First-principles data

[r2SCAN+D4] monoclinic Bi2Ge3Te6 (#8): net spin moment = 0.0 Bohr magnetons per atom
[r2SCAN meta-GGA] monoclinic zinc metaphosphate (ZnP2O6) (#4): D_calc = 2.60 g/cm³, energy above the convex hull of competing phases = 26 meV atom⁻¹, crystal binding energy relative to isolated atoms = 5.00 eV per atom; vs experimental value: ZnP2O6 (amorphous): density = 2.88 g/cm³ (melt-quenched glass)
[r2SCAN meta-GGA] orthorhombic copper strontium tin selenide (SrCu2SnSe4) (#40): ΔHf = -0.8 eV per atom
[DFT (PBE)] orthorhombic calcium hydrogen difluoride (Ca(HF2)2) (#70): volume = 11 A^3/atom